Computed values

With transition-state theory on r2SCAN+rVV10 (no better than guessing on published processes), we obtain for the initial uptake of bis(acetylacetonato)dicarbonylruthenium with no inhibitor on bare Co(0001) versus amorphous SiO2 with 4.1 OH per nm² (precursor at 10 Pa) (remark: this method missed its lab check on sticking probabilities; first steps on ideal surfaces, not a film's selectivity; one patch of a glass that a learned potential made; the slab has a lower form; this approach missed its lab check on selectivity; uptake on Co(0001) may be too high; uptake on SiO2 is rough) a log10 uptake rate on Co(0001) minus log10 uptake rate on SiO<sub>2</sub> at 250 °C of 11.9 and a log10 uptake rate on Co(0001) minus log10 uptake rate on SiO<sub>2</sub> at 350 °C of 10.4.